Calculated properties

When the point defect Zn(Zr) in monoclinic ZrO2 (P2_1/c) (net magnetization 2 μB (q = +2), 1 μB (q = +1)) is calculated with r²SCAN (remark: the same atoms are lower as another defect; one charge is never the lowest (negative U); the host also self-traps holes; such energies were too low in their lab check), the vertical photoionisation energy for hole release from charge state +2 is 1.03 eV.
When the transition state in the aqueous cleavage of the W-N bond of WO2(OH)-NHWO2OH (a cluster model of the oxidised surface of a nitride of W) by water (3 further explicit waters, in pure water, hydrolysis; at this point: W-N breaks) is calculated with B3LYP-D4/C-PCM, the length of the W–N bond to the leaving group is 3.584 angstrom and the imaginary frequency magnitude is 36 1/cm.
We ran LAK on r2SCAN geometries on a Ga atom (bonded to 5 O; 3.16 Å from the defect) at an O vacancy with one H 3.4 Å away (charge -1; as H on metal; the missing O was bonded to 2 Ga and 2 Zn; the metals nearest to the vacant site are Zn at 1.3 Å, Zn at 1.6 Å, Ga at 2.3 Å, In at 2.8 Å and Ga at 3.2 Å) in a-InGaZnO4 (cooling rate 3 K/ps) (remark: such values missed their lab check; a learned potential made the glass; it may ionize in a larger cell; metals trap two of the electrons, and in HSE06 such forms are almost never as stable as charge +1) and found that its ⁷¹Ga NMR quadrupolar coupling parameter C_Q is -10.2 MHz.
When zirconium-vacancy-assisted migration of zirconium-site silver in rock-salt ZrN (path: the lowest for long-range travel) is calculated with r²SCAN (remark: a rival form or path lies close; not checked against measurements), the lowest eigenvalue of the saddle-point elastic dipole tensor relative to the orientation-averaged ground state (positive for lattice expansion) is 1.1 eV, the intermediate principal value of the saddle-point elastic dipole tensor relative to the orientation-averaged ground state (positive = expansive) is 10.4 eV and the largest principal value of the saddle-point elastic dipole tensor relative to the orientationally averaged ground-state dipole tensor (positive for lattice expansion) is 21.9 eV.
We ran rev-vdW-DF2 on r2SCAN+rVV10 geometries on the reaction As-As + HCl → As-Cl + H-As of one molecule with one As-As bond in a-As2Se3 (typical single bond, r = 2.5 Å, attacked As (2 Se, 1 As), leaving As (2 Se, 1 As, at 89° and 101° to the bond)) (remark: the same calculation in r2SCAN+rVV10 missed its lab check on reaction energies; a learned potential made the glass) and found that its reaction energy ΔE referenced to the isolated molecule and the bare glass, negative if favorable is 0.23 eV.
We ran r2SCAN + T-matrix and Boltzmann transport on the point defect P(O) in monoclinic HfO2 (P on a threefold O site, charge -1, relaxed off-site, free carriers not included as scatterers, 1e20 /cm³, c > b > a axis convention) (remark: this method missed its lab check on dopants that give free carriers; the defect's scattering is probably a little low; the host's anharmonic force constants fit less well than usual) and found that its κ_L along a at room temperature is 10.2 W/m-K, its κ_L along b at room temperature is 11.2 W/m-K and its lattice thermal conductivity perpendicular to the ab plane at room temperature is 8.85 W/m-K.
When SnCo (P6/mmm) (CoSn-type crystal, [-12-10] shear loading on (0001), cell otherwise free to relax) is calculated with r²SCAN (remark: run without spin, though a magnetic state lies lower at the highest stress), the true shear stress at a shear strain of 21% is 12.1 GPa, the true shear stress at a shear strain of 24.5% is 12.5 GPa, the true shear stress at a shear strain of 28% is 12.6 GPa, the true shear stress at a shear strain of 31.5% is 12.4 GPa and the true shear stress at a shear strain of 35% is 12.1 GPa.
When the point defect Ni(Y) in cubic Y2O3 (Ia-3) (charge -2, spin 1/2, on the Y site with 6 O at a mean 2.28 Å, about C1 symmetry, nucleus: Ni with 3 O at 2.01 to 2.06 Å, part of the defect and with the most spin) is calculated with PBEsol on HSE06 geometries (remark: transition-metal guests' couplings missed their lab check; the orbital term is left out, and may be large), the ⁶¹Ni anisotropic hyperfine interaction constant b (A_∥ = a + 2b) is 73.7 MHz.
When the attack of acetic acid on the Si-N bond of the silicon nitride model cluster SiF3-N(SiH3)2 in aqueous solution, cleaving that bond (3 extra explicit H2O, [etchant] = 1 M, associative pathway) is calculated with PBE0-D3(BJ)/SMD//B3LYP-D4 (remark: this method missed its lab check), the ΔG of adduct intermediate IM4 with respect to the separate reactants at 25 °C is 10.7 kJ/mol, the Gibbs free energy of the 5th TS referenced to reactants at infinite separation, Si–N bond cleavage and H transfer, T = 25 °C is 22.0 kJ/mol and the free energy of the product complex with respect to the isolated reactants at 25 °C is 3.1 kJ/mol.
When the band of the N-N stretch of NH2 bonded to N and Rh (mixed with the wag of NH2 bonded to N and Rh; one mode per cell) at the reacting site after the step N2H4 → NHNH2* + H* (N2H4 dissociates at a bond to H) on clean (111) surface of rhodium (1.0 nm² per periodic cell) is calculated with GGA-PBEsol (remark: such values missed their lab check in r2SCAN+rVV10; the product may have lower forms), the vibrational frequency in the harmonic approximation is 913 1/cm.
When the reaction O-H* + O-Ta(NtBu)(NEt2)2* → (O)2Ta(NtBu)(NEt2)* + HNEt2 (later ligand exchange; following O-H* + Ta(NtBu)(NEt2)3 → O-Ta(NtBu)(NEt2)2* + HNEt2; the grafted Ta is bonded to one O of the surface) on amorphous Ta2O5 surface with an OH density of 4.7 nm⁻² (in-plane supercell area 1.27 nm²) is calculated with ωB97M-V//r2SCAN+rVV10 (remark: not checked against measurements; may be largely strain; one patch of a glass that a learned potential made; other bonds change too; the starting surface has a lower form), the reaction energy ΔE_r to the isolated products is 0.39 eV, the ΔE(ads. products), pre-desorption reaction energy is -0.34 eV and the ΔE_des of the gaseous product is 0.73 eV.
When a W atom (in C6O5W; bonded to 6 C, and to Al of the surface) of reacted W(CO)6 (split into C6O5W (on Al) and O (on Al)) on clean (111) surface of aluminum (adsorbed at a surface density of 0.91 × 10¹⁴ per cm²) is calculated with r2SCAN+rVV10 (remark: other products may be lower), the W-C bond length (min) is 2.00 angstrom, the length of the longest tungsten–carbon bond is 2.34 angstrom, the r(W_ads–Al_surf) is 2.77 angstrom and the height relative to the topmost heavy atom of the surface before adsorption is 3.4 angstrom.
We ran rev-vdW-DF2 on the reaction SiH4* + F* → SiH3* + HF* on Si-terminated Mo3Si(110) precovered with 17.7 F per nm² (1.35 nm² cell) (remark: this method missed its lab check on clean surfaces' barriers; the surface itself rearranges; the layer rearranges into a higher form than its reference, and a lower one may exist; only an estimate, as no saddle converged; it binds differently on the clean surface) and found that its coverage-induced shift of the transition-state energy from its clean-surface value, both relative to the gas phase is 3.42 eV.
We ran PBEsol on r2SCAN geometries on vacancy-mediated gallium diffusion in IrSi (Pnma) (substitutional on the Si site, paired with a Si vacancy, b < a < c setting) (remark: not checked against measurements; activation energies built on it missed their lab check) and found that its energy barrier for migration parallel to [010] is 1.16 eV, its upper-bound activation energy for migration in three dimensions is 1.82 eV and its peak energy of the highest impurity–vacancy exchange step, measured from the most strongly bound impurity–vacancy pair is 0.74 eV.
When gaseous S(OH)2 (name: dihydroxosulfur) is calculated with G0W0@ωB97X-D3(BJ)//ωB97X-D3(BJ), the vertical ionization energy from occupied level 7 (counted from the HOMO, degenerate levels as one) is 19.0 eV.
When the SiHI3 adsorbate on a Mo/Si-terminated (110) slab of tetragonal MoSi2 is calculated with detailed balance with unit sticking on r2SCAN+rVV10//rev-vdW-DF2 (remark: the same calculation in rev-vdW-DF2 missed its lab check on binding energies; some starts fell apart, so it may be short-lived), the log10 of the desorption rate constant in s⁻¹ at 200 °C is -13.6, the log10 of the desorption rate constant in s⁻¹ at 300 °C is -8.2 and the log10 of the desorption rate constant in s⁻¹ at 400 °C is -4.4.
When an ordered monolayer of the thiol C8H18S (R-SH → RS* + ½ H2, R = octyl) on clean θ-TaN(0001) (Ta-terminated) (5.38 × 10¹⁴ molecules/cm², 2 per cell) is calculated with optB88-vdW on rev-vdW-DF2 geometries (remark: not checked against measurements; noisy by about 0.05 eV), the work function of the surface without the monolayer is 5.27 eV.
When HF2⁻-induced rupture of the Si–C bond of SiF3-CH2Si(OH)3 (a molecular model of SiC or SiCO) in aqueous media (3 extra explicit H2O, [etchant] = 1 M, associative pathway) is calculated with ωB97M-V/C-PCM//B3LYP-D4 (remark: this method missed its lab check), the complexation free energy at 25 °C (reactant complex minus separated reactants) is 7.7 kJ/mol, the relative Gibbs energy of TS1 (Si-F bond forming and H transfer, 25 °C, separated reactants taken as zero) is 15.1 kJ/mol, the Gibbs free energy of the first intermediate (adduct) relative to the separated reactants at 25 °C is -9.0 kJ/mol, the G_rel of the second TS (H transfer and Si–F bond formation, 25 °C, zero at the isolated reactants) is 33.6 kJ/mol, the Gibbs energy ΔG of the 2nd intermediate (addition complex) relative to the infinitely separated reactants at 25 °C is 21.3 kJ/mol and the Gibbs energy of the third transition state relative to the separated reactants (Si-C breaks and 3 H transfers, 25 °C) is 100.5 kJ/mol.
We ran r²SCAN on S diffusion along the Σ7 (21-30)[0001] symmetric tilt grain boundary in hcp Ru (remark: this method missed its lab check) and found that its substitutional S energy relative to the most stable S site there is 0.00 eV, its energy of the S_Ru–v_Ru pair above the most favourable S configuration there is 0.71 eV and its energy of the S interstitial/interstitialcy relative to the lowest-energy S configuration there is 0.15 eV.
When an O atom (bonded to 1 Si at 1.59 Å and 1 Hf at 2.03 Å with an angle of 119°; 2.6 Å from the defect's centre; 1.1 Å into the amorphous SiO2 from the interface) at an O vacancy with added N (charge +1; 0.6 Å into the orthorhombic Hf0.5Zr0.5O2 from the interface) in a stack of orthorhombic-phase (100) Hf0.5Zr0.5O2 on top of a-SiO2 is calculated with PBEsol ΔSCF on HSE06 geometries (remark: atoms' shifts narrowly missed their lab check; one small model of the interface; the alloy is an ordered stand-in; includes a wider rearrangement of the stack; includes this model's interface dipole), the O 1s core-level binding-energy shift relative to the mean line inside the defect-free orthorhombic Hf0.5Zr0.5O2 is 0.34 eV, the ΔE_IS(O 1s) relative to the mean line in defect-free o-Hf0.5Zr0.5O2 is -0.46 eV and the O 1s core-level shift due to final-state effects, taking as reference the mean line inside the defect-free orthorhombic Hf0.5Zr0.5O2 film is 0.80 eV.
When the reaction AsH2C(CH3)3(g) → AsHC(CH3)3* + H* (dissociative adsorption; AsHC(CH3)3 goes to the Ga atom and H to the As atom) at two top atoms that face each other across a trough (bare Ga and bare As) on clean GaAs (110) facet (in-plane supercell area 1.35 nm²) is calculated with rev-vdW-DF2//r2SCAN+rVV10 (remark: not checked against measurements), the adsorption energy before reaction, E(adsorbed) − E(separated) is -0.80 eV and the reaction energy ΔE, separated reactants → product is -0.39 eV.
When polar orthorhombic (Pca21) ZrO2 with Eu on 6.25% of the cation sites and compensating vacancies on 1.56% of the O sites (stress-free, one quasi-random Zr30Eu2O63 cell, single domain, axis 1 the long one and 3 along the polarization as counted from fluorite) is calculated with DFT-LDA (remark: not checked against measurements), the elastic stiffness constant C11 is 349 GPa, the elastic stiffness constant C22 is 389 GPa, the elastic stiffness constant C33 is 389 GPa, the elastic stiffness constant C23 is 143 GPa, the elastic stiffness constant C13 is 132 GPa and the elastic stiffness constant C12 is 164 GPa.
We ran r2SCAN+rVV10 on the etch step (*Ge)3GeBr + HCl(g) → (*Ge)2GeBrCl + *GeH (HCl breaking the Ge-Ge back bond) on Ge(111), with one Br on each top Ge atom (1.25 nm² cell) and found that its ZPVE correction to the activation barrier from the adsorbed state is -0.06 eV, its ZPE correction to the transition-state energy (vs. separated reactants) is -0.04 eV, its ZPVE correction to the adsorption energy before reaction is 0.02 eV and its change in zero-point energy from the separated reactants to the product is 0.05 eV.
When a Zn atom (bonded to 4 O at 1.93 to 1.99 Å) (the lower in coupling of 2 such) in non-crystalline Ga-Zn oxide of metal composition Ga:Zn = 1:5 (melt-quench model no. 4, without defects) is calculated with r²SCAN (remark: such values missed their lab check; a learned potential made the glass), the QCC C_Q for Zn-67 is 14.1 MHz and the η (EFG) is 0.63.